formula & system & method & remark & isotropic ⁷⁵As hyperfine coupling a [MHz] & axial ⁷⁵As hyperfine coupling b (A∥ = a + 2b) [MHz] \\
\hline
GaAs & Ga_{As}-As_{Ga} associate, charge +1, spin 1/2, about Cs symmetry, nucleus: As with 3 As at 2.47 Å and 1 Ga at 2.52 Å, part of the defect, 2.52 Å from the atom with the most spin & hybrid DFT (HSE06) & probably depends on the cell's size; sensitive to the k-mesh; the isotropic part lacks core polarization; in a test radical the isotropic part was over 25% off the all-electron value & -39.1 & 0.68 \\